Task: estimate the r2SCAN meta-GGA result for a substitutional Tl impurity at the In site in AgZnInSe3 (Cm) (1 in 6).
Answer: substitution energy 1.16 eV

Task: estimate the HSE06 hybrid DFT result for Fe substituting for Ti (site 4 of 7) in HfTi7C4N4 (R3m) (4.76% Fe).
Answer: total spin magnetic moment of the cell 4.658 Bohr magnetons and maximum local spin moment 3.722 Bohr magnetons

Q: What does HSE06 hybrid DFT give for NbW5Mo2 (C2/m)?
A: The density of states within about 0.4 eV of the Fermi energy is 0.350 states/eV per atom.

Q: What does DFT (PBEsol) give for a substitutional Mg impurity at the Cu site in Cu2MnZrS4 (Fmm2) (1 in 8)?
A: The total spin magnetic moment of the cell is 0.996 Bohr magnetons and the maximum local spin moment is 3.898 Bohr magnetons.

Q: What does PBEsol+D3(BJ) give for a film with its surfaces parallel to the (100) planes of Mg4CuZn (about 13 Å thick)?
A: The work function is 3.49 eV.

Task: estimate the optB88-vdW result for a film with its surfaces parallel to the (010) planes of KCNS (about 13 Å thick, with Te for the outermost S).
Answer: VBM depth below vacuum 5.64 eV

Q: What does DFT (PBEsol) give for V6ZnHgN (I4/mmm)?
A: The E_form is -0.31 eV atom⁻¹.

Q: What does HSE06 hybrid DFT give for a substitutional F impurity at the O site in Sr2CuO2Cl (R-3m) (1 in 8)?
A: The substitution energy is 0.56 eV.

Q: What does DFT (PBEsol) give for Y substituting for Ba in BaPtGaSn2 (I4mm) (1 in 5)?
A: The lattice parameter a is 4.709 Å, the length of lattice vector c is 10.84 Å, the avg. dopant–NN distance (17 neighbors) is 3.561 Å and the relative change in volume per atom is -2.152 %.

Q: What does DFT (PBEsol) give for a neutral H interstitial defect in Hf2Ge (P-62m) (27-atom cell, Ge-rich)?
A: The formation energy is -0.68 eV.

Task: estimate the HSE06 hybrid DFT result for the (110) surface of CrFeSb4 (P2/m) (11.1 Å film).
Answer: computed E_gap 0.00 eV

Q: What does DFT-LDA give for ZrTaSe2Te2 (P-3m1)?
A: The E_form is -0.84 eV atom⁻¹.

Task: estimate the r2SCAN meta-GGA result for a (010) slab of Ca2Ni (Pnma) (7.9 Å film).
Answer: γ_surf 0.78 J m⁻²

Task: estimate the r2SCAN meta-GGA result for a neutral missing B atom in LaRh2PtB (P4/mmm) (30-atom cell).
Answer: density of states within about 0.4 eV of the Fermi energy 0.512 states/eV per atom

Task: estimate the HSE06 hybrid DFT result for a (10-10) slab of Ca4RhAg3 (R-3m) (5.8 Å film) (remark: doubtful: it includes the strain energy of another functional's geometry).
Answer: γ_surf 0.66 J m⁻²

Task: estimate the r2SCAN meta-GGA result for a (100) slab of Cd5S2Se3 (I-4m2) (4.2 Å film).
Answer: VBM depth below vacuum 5.98 eV

Q: What does r2SCAN meta-GGA give for Fe8Pt (I4/mmm)?
A: The total magnetic moment per atom is 2.45 Bohr magnetons per atom.

Q: What does r2SCAN meta-GGA give for a substitutional P impurity at the O site (next to 1 Ge and 2 Zr) in Zr2TiGeO8 (Cmmm) (1 in 32)?
A: The total spin magnetic moment of the cell is 1 Bohr magnetons and the maximum local spin moment is 0.418 Bohr magnetons.

Q: What does HSE06 hybrid DFT give for CdHgSe2 (Cm)?
A: The lattice parameter a is 14.45 Å, the length of lattice vector b is 4.361 Å, the length of lattice vector c is 7.537 Å, the density ρ is 6.688 g/cc, the average nearest-neighbor distance is 2.664 Å and the conventional-cell β is 100.1 °.

Task: estimate the r2SCAN meta-GGA result for a (100) slab of LaRhAsF (P4/nmm) (12.0 Å film).
Answer: density of states within about 0.2 eV of the Fermi energy 0.314 states/eV per atom

Task: estimate the HSE12 result for a substitutional In impurity at the Ga site in CuGa4AlTe8 (P-42m) (1 in 8).
Answer: computed largest Eg near the Fermi energy 1.232 eV and computed gap between the highest occupied and lowest unoccupied levels 1.232 eV

Task: estimate the r2SCAN meta-GGA result for a substitutional Se impurity at the P site (site 1 of 2) in SrP (P-62m) (1 in 18).
Answer: lattice parameter a 8.076 Å, length of lattice vector c 6.100 Å, average distance from the dopant site to its nearest neighbor 2.786 Å and relative change in volume per atom 0.783 %

Task: estimate the BEEF-vdW result for Al substituting for Ti (site 1 of 2) in HfTi4Se8Te2 (P-3m1) (1 in 12) (remark: doubtful: it includes the strain energy of another functional's geometry).
Answer: substitution energy 1.67 eV

Q: What does HSE06 hybrid DFT give for Sr3CaSn4O12 (Pm)?
A: The computed largest Eg near the Fermi energy is 3.741 eV and the computed gap between the highest occupied and lowest unoccupied levels is 3.741 eV.